First-principles data

According to r²SCAN+SOC, Al₂Cd₅ZnPt₈ (Amm2) (remark: doubtful: it includes the strain energy of another functional's geometry) has a ΔE_mix vs. I4/mmm Pt₄Zn₃Al and I4/mmm Pt₄Cd₃Al of 28.90 meV per atom.

At the DFT (r2SCAN) level, Pt4Zn2CdAl (Amm2) shows a ΔE_mix vs. I4/mmm Pt₄Zn₃Al and I4/mmm Pt₄Cd₃Al of 41.10 meV per atom.

At the DFT (LDA) level, AlCd₂ZnPt₄ (Fmm2) (remark: doubtful: it includes the strain energy of another functional's geometry) shows a ΔE_mix vs. I4/mmm Pt₄Zn₃Al and I4/mmm Pt₄Cd₃Al of 46.41 meV per atom.